Simulation summary

## Rb₂MgH₄ (space group Pnma, no. 62), hole-type charge carriers
r2SCAN with spin–orbit coupling results
900 K Seebeck coefficient when doped to 1e+18 carriers per cubic centimeter: 776 μV/K
900 K Seebeck coefficient when doped to 1e+19 carriers per cubic centimeter: 577 μV/K
900 K Seebeck coefficient when doped to 1e+20 carriers per cubic centimeter: 379 μV/K
900 K Seebeck coefficient when doped to 1e+21 carriers per cubic centimeter: 183 μV/K

## sarcopside-type Mg₃(PO₄)₂
hybrid DFT (HSE06) results
ε_inf: 2.50
refractive index: 1.58
n_max − n_min: 0.036
reflectance R (hν < Eg): 0.051
optical polarizability: 11.3 Å³ per formula unit
observed: refractive index 1.559 (farringtonite, at 589 nm, greatest principal value)

## ZnCoTi(PO₄)₃ (space group R3c, no. 161), at 300 K
r2SCAN+U results
100 × F_cubic/F_harmonic at classical thermal displacements: 13
four-phonon percentage of the total scattering rate of heat-carrying phonons: 16
percent of lattice heat conduction due to interband phonon tunneling: 40

## WSe₂ (space group P6₃mc, no. 186), at 600 K
r2SCAN+rVV10 results
median velocity of phonons carrying heat along the worst-conducting direction: 1.1 km s⁻¹
median lifetime of phonons carrying heat along the worst-conducting direction: 49 ps

## Mg₃MoO₆ (space group R3, no. 146)
DFT (r2SCAN) results
largest thickness-shear coupling k²: 13.7 %
maximum e31,f: 1.31 C/m2
energy-harvesting figure of merit FOM_max: 10.9 GPa

## MgW₄O₁₂ (space group P1, no. 1)
r2SCAN+U and HSE06 results
remark: signs depend on the cell's orientation
piezoelectric constant e21: -1.29 C/m2
piezoelectric constant e22: -1.87 C/m2
piezoelectric constant e23: 1.93 C/m2
piezoelectric constant e24: 0.05 C/m2
piezoelectric constant e25: -0.07 C/m2
piezoelectric constant e26: 0.80 C/m2

## LaY₃O₆ (space group C2, no. 5)
DFT (r2SCAN) results
F_vib(50 K): 56 meV atom⁻¹
F_vib(100 K): 54 meV atom⁻¹
F_vib(200 K): 45 meV atom⁻¹
F_vib(298 K): 27 meV atom⁻¹
F_vib(600 K): -66 meV atom⁻¹
F_vib(1000 K): -247 meV atom⁻¹

## pyrite-type PdAs₂, n-type carriers
r2SCAN with spin–orbit coupling results
remark: The undoped crystal's own electrons and holes change the coefficient by 10 μV/K or more up to 10²¹ per cm³ at 300 K, up to 10²¹ at 600 K and up to 10²¹ at 900 K, and the second set's often at heavier doping and lower temperature too. Those values, of which some even have their sign reversed, hang on the overlap, and on giving electrons and holes the same relaxation time. r2SCAN can close a real gap. HSE06 gives these bands no gap
600 K Seebeck coefficient when doped to 1e+18 carriers per cubic centimeter: 21 μV/K
600 K Seebeck coefficient when doped to 1e+19 carriers per cubic centimeter: 21 μV/K
600 K Seebeck coefficient when doped to 1e+20 carriers per cubic centimeter: 16 μV/K
600 K Seebeck coefficient when doped to 1e+21 carriers per cubic centimeter: -30 μV/K

## ZnV₃O₈ (space group Iba2, no. 45)
r2SCAN+U and HSE06 results
largest thickness-shear coupling k²: 0.6 %
maximum e31,f: 0.36 C/m2
energy-harvesting figure of merit FOM_max: 1.3 GPa

## La2AgGaS5 (space group Cmc21), at 300 K
DFT (r2SCAN) results
grain-interior phonon thermal conductivity parallel to a at 100 nm grain size: 1.3 W/(m K)
b-axis κph within one 100 nm crystallite: 0.48 W/(m K)
intragranular κ_lat along the c axis (grain size 100 nm): 0.61 W/(m K)

## WPt (space group Pmma)
DFT (r2SCAN) results
intraband plasma frequency Ωp: 5.2 eV
square root of the mean-square Fermi velocity: 0.52 ×10⁶ m/s
total DOS at the Fermi level (both spins): 0.59 per eV per atom
λe-ph: 0.34
λtr: 0.40
phonon energy at 50% of the integrated transport EPC strength λtr: 17 meV

## CuAu-ordered CuInS2 (space group P-4m2)
DFT (r2SCAN) results
largest longitudinal component of the piezoelectric stress tensor in any direction: 0.32 C/m2
longitudinal d_max: 4.2 pC/N
largest shear piezoelectric strain coefficient: 9.2 pC/N
absolute value of the hydrostatic piezoelectric charge coefficient: 0.0 pC/N
highest longitudinal piezoelectric coefficient g: 38.5 mV m/N
maximum k_t²: 0.7 %